Calculated properties

We ran HLE17 on a sheet of orthorhombic Pb3CdSSe3 in #44 (1 layer) and found that its calculated electronic band gap is 1.76 eV.